Calculated properties

* dissociative ionization of gas-phase MoCl4I by electron impact to give MoCl3I⁺ + Cl + 2e⁻: PBE0-D3(BJ)//ωB97X-D3(BJ) (remark: not checked against measurements) minimum energy thermochemically required for the reaction at 0 K 10.41 eV
* gas-phase reaction YCp2(hmds) → YCp2 + hmds, hmds: bis(trimethylsilyl)amido: r²SCAN-D4//PBE0-D3(BJ) (remark: not checked against measurements) bond dissociation enthalpy (BDE) at 298 K 446.7 kJ/mol
* Cl_O point defect in a-Al2O3 sandwiched by Mo(110) contacts, 1.8 Å from the outermost atomic plane of the electrode at interface 1, coordinated by 1 Al and 3 Mo, 8.9×10¹³ cm⁻²: DFT (PBEsol) (remark: one site in one model; includes another atom's leaving its site; includes a wider rearrangement of the stack; not checked against measurements) ΔEf at the gate-electrode Fermi level, Cl2 and O2 molecules as references 2.87 eV
* ceria (CeO2) (Fm-3m), Ti on Ce's site: DD-RSH-CAM r_min(Ti–O), charge state q = +4 1.89 Å, Δr(Ti) from the lattice site, q = +4 0.76 Å, r_min(Ti–O), charge state q = +3 1.84 Å, Δr(Ti) from the lattice site, q = +3 0.75 Å, r_min(Ti–O), charge state q = +2 1.86 Å, Δr(Ti) from the lattice site, q = +2 0.60 Å
* O-terminated TiN(111) (1 ML of O on the sites of the next N layer, with H on one third of the O atoms), Hf atom (bonded to 4 Cl, and to O of the surface) of intact adsorbed HfCl4, coverage 1.08 × 10¹⁴ cm⁻²: r²SCAN+rVV10 (remark: an idealized termination) minimum Hf–Cl bond length 2.36 Å, maximum bond distance r_max(Hf–Cl) 2.43 Å, d(Hf–O_surf) 2.02 Å, height along the surface normal, measured from the adsorbate-free slab's topmost heavy atom 2.1 Å
* amorphous HfO2 with 6.7×10¹⁴ OH/cm², reaction OH* + EtSH → SEt* + H2O (EtSH = ethanethiol), surface cell area 1.19 nm², p = 10 Pa: transition-state theory on rev-vdW-DF2//r²SCAN+rVV10 (remark: this method missed its lab check on sticking probabilities; an approximate top, which may be no true saddle; one patch of a glass that a learned potential made) activation energy for reaction out of the adsorbed state from the Arrhenius equation at 250 °C 0.32 eV, log10(k/s⁻¹) from the adsorbed state at 250 °C 9.2, log10(k_rev/s⁻¹) at 250 °C 11.3, log10 of the reaction probability at 250 °C -2.8
* pair of neutral Ru and Bi atoms in vacuum, pair energy minus the sum of the isolated-atom energies, lowest state found: scalar-relativistic ωB97M-V (remark: not checked against measurements; lacks spin-orbit coupling, which matters here) interaction energy at a separation of 1.2 Å 133.6 eV, interaction energy at a separation of 1.3 Å 88.23 eV, interaction energy at a separation of 1.4 Å 57.78 eV, interaction energy at a separation of 1.5 Å 37.11 eV, interaction energy at a separation of 1.6 Å 23.38 eV, interaction energy at a separation of 1.8 Å 8.258 eV
* Si nitride Si-N scission by HCl (Si(NH2)2F-NHSiH3 cluster, aqueous phase), 3 more waters included explicitly, 1 mol dm⁻³ etchant with its components already associated, proceeds associatively: DLPNO-CCSD(T)/CBS//B3LYP-D4 plus ωB97M-V/SMD solvation (remark: this method missed its lab check) Gibbs free energy of the reactant complex relative to the separated reactants at 25 °C -22.6 kJ/mol, activation free energy from the separated reactants to the first transition state (Si–O bond formation) at 25 °C 0.8 kJ/mol, ΔG(INT1, adduct) at 25 °C relative to separated reactants -36.0 kJ/mol, relative Gibbs energy of TS2 (hydrogen transfer, 25 °C, separated reactants as zero) 1.2 kJ/mol, second-intermediate free energy referenced to the free reactants (adduct, 25 °C) -25.9 kJ/mol, free energy of the H-transfer transition state TS3 relative to the isolated reactants at 25 °C -19.7 kJ/mol
* nickel monosilicide (NiSi) (No. 62), pair of substitutional Al on the Si site and off-centre substitutional O on the Ni site, MnP-type, 96-site supercell, pair separation 3.64 Å, lattice-site separation 4.09 Å, no common host neighbors, O coordinated by 3 Si: PBEsol on rescaled r²SCAN geometries (remark: not checked against measurements; may include binding to the vacancy beside O) binding energy (positive for attraction) 0.006 eV
* the aqueous oxidation of the Si-Ge bond of SiH2(OH)-GeH3 (a cluster model of SiGe) by peracetic acid, 3 further explicit waters, etchant at 1 mol/L, multistep oxidation: LC-ωPBE-D3(BJ)/SMD//B3LYP-D4 (remark: this method missed its lab check) Gibbs free energy of the reactant complex relative to the separated reactants at 25 °C 16.4 kJ/mol, ΔG_TS1 vs. isolated reactants (Si–O bond making plus 2 H transfers, T = 25 °C) 67.6 kJ/mol, ΔG(INT1, adduct) at 25 °C relative to separated reactants 65.6 kJ/mol, second-intermediate free energy referenced to the free reactants (adduct, 25 °C) 31.4 kJ/mol, Gibbs energy of the third transition state relative to the separated reactants (Si-O forms, Ge-O forms, Si-Ge breaks and O-O breaks, 25 °C) 102.1 kJ/mol, G(product complex) − G(separated reactants) at 25 °C -443.2 kJ/mol
* a-InGaZnO4 model prepared by cooling at 270 K/ps, Ga atom (bonded to 4 O; 3.51 Å from the defect) at interstitial H (charge -1; as a hydroxyl; nearest metals Ga at 2.5 Å, Ga at 2.6 Å, Zn at 2.6 Å, In at 2.7 Å and Ga at 2.8 Å): DFT (r2SCAN) (remark: such values missed their lab check; a learned potential made the glass; it may ionize in a larger cell; metals trap two of the electrons, and in HSE06 such forms are almost never as stable as charge +1; includes a lasting rearrangement of the glass; the sign means little, as η is near 1) ⁷¹Ga quadrupolar coupling constant C_Q 18.3 MHz, ηQ 0.99
* Ga2Cl6 adsorbed on hydroxylated α-Al2O3(0001), with 15.3 bridging OH per nm², coverage 0.73 per nm², reacted: split into 2 × GaCl3 (on O), 2 Ga-Cl bonds opened: RPBE-D3//r²SCAN+rVV10 (remark: not checked against measurements; other products may be lower) reactive adsorption energy from the gas (negative if exothermic) -2.55 eV
* pair of neutral Ca and Ge atoms in vacuum, lowest state identified, atoms colliding head-on, vs. initial relative kinetic energy: scalar-relativistic MP2 (remark: not checked against measurements) distance of closest approach at 1 eV 2.142 Å, distance of closest approach at 3 eV 1.950 Å, distance of closest approach at 10 eV 1.595 Å, distance of closest approach at 30 eV 1.307 Å, distance of closest approach at 100 eV 1.015 Å, distance of closest approach at 300 eV 0.752 Å
* rocksalt magnesium oxide, V_Mg–H_i pair, charge 0, spin 1/2, about C4v symmetry, nucleus: O with 6 Mg at 2.08 to 2.15 Å, 2.94 Å from the atom with the most spin, mean of 4 alike: hybrid DFT (HSE06) (remark: HSE06, which gave the structure, may spread the hole too far) isotropic ¹⁷O hyperfine constant A_iso -2.18 MHz, axial component of the ¹⁷O hyperfine tensor, (A∥ − A_iso)/2 -5.03 MHz, oxygen-17 quadrupole coupling constant (QCC) -0.72 MHz, quadrupolar asymmetry parameter ηQ 0.61, site spin magnetisation (Voronoi-cell integration) 0.027 electrons, l = 0 projected spin population in the atom's PAW sphere 0.001 electrons
* gaseous NbFCl⁻, triplet, anion of: chlorofluoroniobium: PBE0-D3(BJ)//ωB97X-D3(BJ) (remark: the singlet is spin-contaminated, so the true gap is probably about twice this; a ground state's spin is unsure) Eel(S = 0) − Eel(S = 1) 0.22 eV
* an isolated pair of neutral N and As atoms, lowest electronic state found: scalar-relativistic r²SCAN highest occupied molecular orbital energy at a separation of 0.9 Å -4.04 eV, highest occupied molecular orbital energy at a separation of 1 Å -5.29 eV, highest occupied molecular orbital energy at a separation of 1.1 Å -6.19 eV, highest occupied molecular orbital energy at a separation of 1.2 Å -6.77 eV, highest occupied molecular orbital energy at a separation of 1.3 Å -7.15 eV, highest occupied molecular orbital energy at a separation of 1.4 Å -7.42 eV
* one magnesium atom incorporated on the cobalt sublattice of CoSi2 at 0.7 Å below the silicon-terminated (111) face, Mg moves off-site on relaxation: r²SCAN+rVV10 on rescaled rev-vdW-DF2 geometries (remark: the same calculation in rev-vdW-DF2 missed its lab check on pure metals; the thin clean slab is slightly more stable with its upper planes slid) Mg-for-Co substitutional energy E_subst (reference states: pure solid Mg, pure ferromagnetic solid Co) 1.08 eV
* gas-phase ligand exchange NbH3Cp2 + Al(CH3)3 → NbH2(CH3)Cp2 + AlH(CH3)2: ωB97X-D3(BJ) entropy change of the reaction at 298 K and 1 bar -4.8 J/(mol K), ΔZPE of reaction 2.8 kJ/mol
* wurtzite GaN (P63mc), Tc on Ga's site, net spin 2 μB at charge +2 and 1 μB at charge +1: HISS (remark: such barriers missed their lab check, and real ones can be far lower) Marcus barrier for electron capture in charge state +2 1.33 eV, classical hole capture barrier at charge +1 from the configuration coordinate diagram 0.53 eV, hole capture barrier from Marcus theory (initial charge state +1) 0.49 eV
* bare W(100) surface, one impact of a neutral 25 eV He atom, incident along the normal, on a line that passes 1.87 Å from W at the top and 0.60 Å from W 1.5 Å below the top, slab at 0 K, at the moment of the greatest force on the projectile: PBEsol on r²SCAN geometries (remark: not checked against measurements; one trajectory, not a mean) potential energy with respect to the substrate at rest and the projectile at infinite separation 17.01 eV
* gas-phase reaction AsH2Ph → AsH + C6H6: r²SCAN-D4//PBE0-D3(BJ) (remark: not checked against measurements; the program warned about an electronic state; the products need a change of spin) single-step barrier height in enthalpy at 298 K 181.3 kJ/mol
* polar orthorhombic (Pca21) ZrO2 with Sn on 3.12% of the cation sites, 0 GPa, Zr31SnO64 quasirandom supercell, single configuration, single domain, 1-axis on the long axis, 3-axis on the polarization vector as defined from cubic fluorite: r²SCAN+rVV10 (remark: not checked against measurements) elastic constant C11 359 GPa, elastic constant C22 384 GPa, elastic constant C33 371 GPa, elastic constant C23 123 GPa, elastic constant C13 101 GPa, elastic constant C12 139 GPa
* reaction Ni(CH2CHCH2)(Cp)* → Ni(Cp)* + CH2CHCH2* on Ni(111): harmonic transition-state theory on optB88-vdW//rev-vdW-DF2 (remark: the same calculation in rev-vdW-DF2 missed its lab check on barriers; the path may rise further; only an estimate, as no saddle converged) log10(kf/s⁻¹) at 200 °C 5.7, log10(kf/s⁻¹) at 300 °C 6.8, log10(kf/s⁻¹) at 400 °C 7.5, log10 of the reverse rate constant in s⁻¹ at 300 °C, per site at unit coverages -6.2, log10 of the reactive sticking coefficient at 300 °C -1.2
* bare Mo(110) surface, reaction [C2H5S]* + MoCl5 → Cl* + [C2H5S]MoCl4 at a full inhibitor layer of ethanethiol (bound by EtSH → C2H5S* + ½ H2; 5.9 per nm²), surface cell area 1.54 nm², p = 10 Pa: transition-state theory on optB88-vdW//r²SCAN+rVV10 (remark: not checked against measurements; each molecule is taken to wait as the bound ion; from a constrained structure, not a true saddle; the adsorbed precursor is ionized, so this holds only at about one per cell; the products lie above the transition state; the top may be a constrained point on the way into the layer; with estimated vibrations) activation energy for reaction out of the adsorbed state from the Arrhenius equation at 400 °C 1.63 eV, log10(k/s⁻¹) from the adsorbed state at 400 °C 0.2
* hexagonal La2O3 (P-3m1), Re on La's site, with the pure elements as reservoirs: hybrid DFT (HSE06) (remark: a hybrid suits this metal reservoir poorly; not checked against measurements) formation energy (EF = Eg/2) 6.73 eV, most stable charge state with the Fermi level at midgap 2 e, defect formation energy ΔHD,q (q = +4, EF = EV) -2.80 eV, defect formation energy ΔHD,q (q = +3, EF = EV) -1.06 eV, defect formation energy ΔHD,q (q = +2, EF = EV) 1.45 eV, defect formation energy ΔHD,q (q = 0, EF = EV) 7.77 eV
* near-interface Si dangling-bond defect backed by one Si and two O in SiO2 on Si(001) (model 2), 0.9 Å into the amorphous SiO2 from interface 1, total charge 0, reaction: Si-H → bare Si + H in a nearby bond: HSE06 + transition-state theory with a kT/h prefactor (remark: one path at one site in one model; more than one step, with one saddle converged; this method missed its lab check) log₁₀ of the forward reaction rate (s⁻¹) including zero-point energy at 125 °C -24.7, log₁₀ of the forward reaction rate (s⁻¹) including zero-point energy at 400 °C -9.1, log10 kr (s⁻¹, ZPE-corrected, T = 125 °C) 8.8, log10 kr (s⁻¹, ZPE-corrected, T = 400 °C) 10.7
* pseudomorphic Au on Ta(110): r²SCAN+rVV10 lower principal misfit strain (positive if stretched) (against its own fcc (111)) -7.2 %, higher principal misfit strain (positive if stretched) (against its own fcc (111)) 13.6 %, ε∥ relative to bcc (110) at the same atomic volume (+ tensile, − compressive) 1.2 %
* splitting of chemisorbed AlHF2 into adsorbed AlHF and a fluorine adatom on Al-terminated Al3Ti(110): RPBE//rev-vdW-DF2 (remark: this method puts whole depositions too far uphill) ΔE of reaction with adsorbates at infinite separation 0.46 eV
* gas-phase reaction Al(CH3CH(CH2)CH3)2(hfac) → AlH(CH3CH(CH2)CH3)(hfac) + CH3C(CH2)CH3, hfac: hexafluoroacetylacetonate: transition-state theory on PBE0-D3(BJ) with Lindemann falloff (remark: the same calculation in ωB97M-V missed its lab check on main-group rates) log10 of the rate constant in s⁻¹ at 300 °C in 100 Pa of N2 -3.6
* Al(C7H13N)Cl2H in the solid state (where C7H13N has the SMILES string C1CN2CCC1CC2), molecular crystal, space group P21/c, hypothetical packing copied from the Ga analogue: rev-vdW-DF2 (remark: this method missed its lab check on differences between like compounds; probably too high, as the crystal has no thermal expansion or disorder) entropy of sublimation at 298 K and 1 bar 193 J/(mol K)
* wurtzite-type Al0.67Sc0.33N with boron substituted on 16.7% of the cation sites, (0001)-oriented film at -3% biaxial strain, single Al24Sc16B8N48 special quasirandom structure: r²SCAN+rVV10 mean net Bader charge of Al 2.50 e, mean net Bader charge of Sc 1.87 e, mean net Bader charge of B 2.23 e, mean net Bader charge of N -2.24 e
* polar orthorhombic (Pca21) Hf0.5Zr0.5O2 with Ge on 6.25% of the cation sites, (111) film at -1% biaxial strain, one quasi-random Hf15Zr15Ge2O64 cell, lowest unconstrained path found for polarization reversal in 32 formula units: DFT (PBEsol) (remark: not checked against measurements) barrier height for polarization switching 13.6 meV per formula unit